We ran DD-PBE0 on HSE06 geometries on a Hf atom occupying an In lattice site paired with a vacancy on the In sublattice in bixbyite In2O3 (charge -1, spin 1/2, on the In site with 6 O at a mean 2.18 Å and the In site with 6 O at a mean 2.19 Å, about C1 symmetry, nucleus: O with 4 In at 2.14 to 2.27 Å, 2.67 Å from the atom with the most spin) (remark: this charge is never the stable one) and found that its ¹⁷O A_iso is -3.54 MHz, its axial component of the ¹⁷O hyperfine tensor, (A∥ − A_iso)/2 is -7.61 MHz, its ¹⁷O quadrupolar coupling constant CQ is 1.67 MHz and its N↑ − N↓ in the atom's Voronoi cell is 0.039 electrons.

We ran r²SCAN on an O atom (bonded to 1 In, 2 Ga and 1 Zn; 2.65 Å from the defect) at an O vacancy with one H 2.3 Å away (charge -1; as H on metal; the missing O was bonded to 3 In and 1 Ga; the metals nearest to the vacant site are In at 1.9 Å, In at 1.9 Å, Ga at 2.1 Å, In at 2.6 Å and Ga at 3.6 Å) in amorphous InGaZnO4 (remark: not checked against measurements; a learned potential made the glass; it may ionize in a larger cell; metals trap two of the electrons, and in HSE06 such forms are almost never as stable as charge +1; without the cell's charged background, about 0.2 eV higher per unit of positive charge; with the core hole its sign may differ) and found that its initial-state O 1s core-level shift (CLS) from the mean O binding energy in the defect-free film is 0.69 eV and its initial-state oxygen 1s core-electron binding energy minus that of the same atom without the defect is 0.15 eV.

When atomic fluorine incorporated interstitially just below the (100)-oriented Cu surface (1.7 F atoms/nm², lowest-energy site 2.15–4.3 Å below the surface) is calculated with RPBE on rescaled rev-vdW-DF2 geometries (remark: the same calculation in rev-vdW-DF2 missed its lab check on pure metals; reference state: has an imaginary mode, so a lower structure may lie near), the energy relative to adsorbed F is 3.05 eV.

When an In atom (bonded to 5 O; 2.50 Å from the defect) at interstitial H (charge -1; as H on metal; nearest metals Ga at 1.6 Å, In at 2.5 Å, Ga at 2.7 Å, Ga at 2.8 Å and In at 3.5 Å) in amorphous In-Ga mixed oxide with a molar In-to-Ga ratio of 1:2 is calculated with HSE06 on r2SCAN geometries (remark: such values missed their lab check, which had only other elements; a learned potential made the glass; usually not the lowest form at this charge; includes a lasting rearrangement of the glass), the C_Q (e²qQ/h) of ¹¹⁵In is 274 MHz.

We ran RPBE on rescaled r2SCAN geometries on Pt2Si (#139) and found that its bulk N(EF) is 0.258 states/(eV atom).

We ran PBEsol ΔSCF on r2SCAN+rVV10 geometries on a Mo atom (in MoO2; bonded to 2 O, and to 2 Ge of the surface) of the adsorbed product of the step MoO2Cl* → MoO2* + Cl* (earlier: MoO2Cl2 dissociates at its bond to Cl) on unpassivated germanium (100) in the p(2×2) tilted-dimer structure (adsorption density 0.78 nm⁻²) (remark: its lab check passed, but had no case like this; its calibration, in a metal, may not carry over; the product may have lower forms; less sure, as electrons probably drifted into a level that the hole pulls down; less sure for a transition metal in a compound) and found that its BE(Mo 3d5/2) relative to E_vac of the surface prior to adsorption (single-line experimental calibration) is 233.40 eV.

We ran r2SCAN with a full core hole on an O atom (neighbours Ga at 1.84 Å (which has 5 O), Ga at 1.86 Å (5 O), Zn at 1.94 Å (5 O)) in amorphous In-Ga-Zn oxide (In:Ga:Zn = 2:3:1) (defect-free, quenched sample 1, 1 eV broadening, energy scale calibrated to ZnO's measured peak) (remark: such values missed their lab check; a learned potential made the glass) and found that its leading-edge position of the O K-edge XAS at σ_abs = 0.25 Mb is 532.50 eV, its O K-edge XAS intensity-weighted average energy (IWAE, 528–548 eV) is 539.03 eV, its O K-edge XAS peak position (1st of 3 peaks) is 535.1 eV, its absorption peak position E_peak at the O K edge (peak 2 of 3) is 540.9 eV and its O K-edge XANES peak position (peak 3 of 3) is 543.8 eV.

We ran HSE06 on r2SCAN geometries on a Zn atom (bonded to 4 O; 1.76 Å from the defect) at an O vacancy (charge +2; the missing O was bonded to 2 Ga and 1 Zn; nearest metals Zn at 1.8 Å, Ga at 2.1 Å, Ga at 2.6 Å, Zn at 3.0 Å and Ga at 3.3 Å) in amorphous Ga-Zn mixed oxide with a molar Ga-to-Zn ratio of 2:1 (remark: such values missed their lab check; a learned potential made the glass; the sign means little, as η is near 1) and found that its zinc-67 quadrupolar coupling C_Q is 12.3 MHz.

When Ti(N(CH3)2)2Cl2 adsorbed on Si-terminated C54-TiSi2(111) precovered with 8.8 Si per nm² (1.82 nm² surface supercell) is calculated with rev-vdW-DF2 (remark: the search may have missed a lower arrangement of the layer), the longest titanium-nitrogen bond length in the adsorbate is 1.89 Å, the longest carbon-nitrogen bond length in the adsorbate is 1.46 Å and the longest titanium-chlorine bond length in the adsorbate is 2.26 Å.

We ran HISS on a Mg atom occupying an Al lattice site paired with a H interstitial in AlN (overall spin moment 1 μB when the defect charge is -1, 0 μB when it is -2) (remark: one charge is never the lowest (negative U); the pair isn't bound at some charges; from an extrapolated curve; such barriers missed their lab check, and real ones can be far lower) and found that its classical barrier to hole trapping by the defect in charge state -2, from configuration-coordinate curves is 1.29 eV.

When W migration by the vacancy mechanism in HfB2 (P6/mmm) (on Hf's site, paired with a vacancy of Hf, rich limits set by the pure elements or spontaneous vacancies, ignoring other compounds) is calculated with PBEsol on r2SCAN geometries (remark: the same calculation in r2SCAN missed its lab check; may not be converged with the cell's size; a lower path may be missing; diffusion in real samples may be far faster), the activation energy of diffusion with equilibrium vacancies, Hf-rich is 11.75 eV and the activation energy of diffusion with equilibrium vacancies, B-rich is 8.52 eV.

We ran ωB97M-V/SMD//B3LYP-D4 on the aqueous cleavage of the Si-N bond of Si(NH2)3-NH2 (a cluster model of silicon nitride) by H3PO4 (4 further explicit waters, etchant at 1 mol/L, associative path) (remark: this method missed its lab check) and found that its ΔG(TS4) vs. separated reactants (Si-O formation, 25 °C) is -31.1 kJ/mol, its ΔG(INT4) vs. separated reactants (adduct, 25 °C) is -100.1 kJ/mol, its ΔG(TS5) vs. separated reactants (H transfer, 25 °C) is -78.5 kJ/mol, its relative free energy ΔG of the adduct IM5 at 25 °C (separated reactants taken as zero) is -126.0 kJ/mol, its ΔG(TS6, Si–N cleavage) vs. separated reactants at 25 °C is -76.4 kJ/mol and its relative free energy of the product complex (PC) at 25 °C, with the sum of the isolated reactants set to zero is -134.4 kJ/mol.

We ran DD-r2SCAN on a Rh atom occupying a Si lattice site in 3C-CSi (overall spin moment 1 μB when the defect charge is 0, 2 μB when it is -1) and found that its mass-weighted atomic displacement between the relaxed 0 and -1 charge states is 0.69 amu^½ Å and its maximum ionic displacement between the 0 and -1 charge states is 0.07 Å.

We ran r²SCAN on an O atom (bonded to 1 In and 3 Zn; 3.36 Å from the defect) at interstitial H (charge +1; as a hydroxyl; nearest metals Zn at 2.4 Å, Zn at 2.5 Å, Zn at 2.5 Å, In at 2.8 Å and Zn at 2.9 Å) in amorphous In-Zn mixed oxide with a molar In-to-Zn ratio of 2:1 (remark: such values missed their lab check; a learned potential made the glass) and found that its ¹⁷O quadrupolar coupling constant C_Q is -1.41 MHz and its quadrupolar asymmetry parameter ηQ is 0.22.

We ran optB88-vdW//rev-vdW-DF2 on AlH3(N(CH3)3) adsorbed on Al/Sc-terminated Al3Sc(111) precovered with 2.5 acac per nm² (2.03 nm² cell, acac: acetylacetonate) (remark: the same calculation in rev-vdW-DF2 missed its lab check on clean surfaces; it may split as it lands) and found that its adsorption energy, with more negative values meaning stronger binding is -0.95 eV.

We ran DD-r2SCAN on Ti on Si's site next to a vacancy of N in β-Si3N4 (P63/m) (on the N site with 3 Si neighbours at a mean 1.73 Å, net spin 1 μB at charge 0 and 0 μB at charge -1) (remark: such values missed their lab check) and found that its Eem for electron capture at q = 0 (vertical, if radiative) is 2.55 eV, its E_abs for electron photoemission to the conduction band from q = -1 (vertical) is 4.42 eV, its vertical emission energy for radiative hole capture at charge state -1 is 2.53 eV and its vertical absorption energy for exciting a valence band electron to the defect at charge 0 is 4.40 eV.

When a Si atom occupying a Zr lattice site paired with a Ta atom occupying a Zr lattice site in monoclinic O2Zr (#14) (lowest formation energy configuration for each q) is calculated with HSE (remark: its two charges lie on unlike sites or axes; not checked against measurements), the (+1/-1) charge transition level above the VBM at -1.5% hydrostatic volume change is 4.842 eV, the (+1/-1) charge transition level above the VBM at +1.5% hydrostatic volume change is 4.688 eV, the (+1/-1) charge transition level above the VBM at -2% biaxial strain in the (001) plane is 4.910 eV, the (+1/-1) charge transition level above the VBM at +2% biaxial strain in the (001) plane is 4.656 eV, the ε(+1/-1) − E_VBM under [100] uniaxial stress at -1% strain is 4.819 eV and the ε(+1/-1) − E_VBM under [100] uniaxial stress at +1% strain is 4.695 eV.

When the reaction CH3CH2OH* → CH3CHOH* + H* on Mo(110) precovered with 2.3 (EtCp) per nm² (1.75 nm² cell) is calculated with RPBE//rev-vdW-DF2, the Ea,rev (from separately adsorbed products) is 1.66 eV and the transition-state energy referenced to the vapor-phase reactant is 1.96 eV.

We ran r²SCAN on C on O's site with added H near the interface of amorphous HfO2 on amorphous InGaZnO4 (3.1 Å into the amorphous InGaZnO4 from interface 1) (remark: one site in one model; one charge is only metastable; the glass itself may hold the carrier; includes a wider rearrangement of the stack; its depth differs with its charge; the same calculation in HSE06 missed its lab check) and found that its (+2/+1) charge transition level above the a-InGaZnO4 VBM is 1.72 eV.

When an O atom (bonded to 1 H at 0.96 Å, 1 Si at 1.67 Å and 1 Zr at 2.28 Å; bonded to the added H; 1.6 Å into the amorphous SiO2 from the interface) at interstitial H (charge +1; 2.0 Å into the amorphous SiO2 from the interface) in a stack of bilayer of a-ZrO2 on top of a-SiO2 is calculated with PBEsol ΔSCF on HSE06 geometries (remark: atoms' shifts narrowly missed their lab check; one small model of the interface; includes this model's interface dipole; not converged with the cell's size), the oxygen 1s binding energy minus its average over the interior of the amorphous ZrO2 lacking the defect is 3.42 eV and the O 1s binding energy shift due to initial-state effects, relative to the line averaged over the interior of the amorphous ZrO2 before the defect is introduced is 1.67 eV.

When Y diffusion via vacancies in Mo3Si (#223) (on the Mo sublattice, in a pair with one Mo vacancy) is calculated with PBEsol on r2SCAN geometries (remark: the same calculation in r2SCAN missed its lab check), the Q at fixed vacancy concentration is 2.73 eV.

When the Ru/o-Hf0.5Zr0.5O2/Ru stack in short circuit ((111)-oriented Pca2_1 film, (0001)-oriented metal) (6 cation planes thick, ordered alloy, hcp Ru strained to fit the film, abrupt single-domain model, polarization counted from cubic fluorite, with Hf in place of all the outermost cations at its top interface) is calculated with TASK on r2SCAN+rVV10 geometries (remark: not checked against measurements), the difference in electron barrier height averaged over both contacts (upward minus downward polarisation) is -0.02 eV.

We ran PBEsol on r2SCAN+rVV10 geometries on a freestanding Hf0.5Zr0.5O2 membrane with (111) faces and 6 cation layers, derived from the polar oIII polymorph (Pca2_1) (polar axis c, Hf and Zr in alternate planes, with 1 × (OH⁻ added on the positive face and H⁺ added on the negative face), doped with 2 N for O and 1 O vacancy per 45 Å² cell, dopants in the middle layers) (remark: not checked against measurements) and found that its dissolution energy of N from NH3 with formation of H2O is 2.817 eV per N.

When Si on Hf's site in HfO2 (Pca21) (net spin 1 μB at charge +1 and 0 μB at charge 0) is calculated with HISS + one-dimensional multiphonon theory with HSE06 coupling (remark: the carrier changes its orbital on the way; from an extrapolated curve; near or past the s-wave limit, so it only shows fast capture; such values missed their lab check badly, and real capture can be far faster), the direct multiphonon hole capture cross-section at 300 K, charge state 0 is 1.5e-14 cm².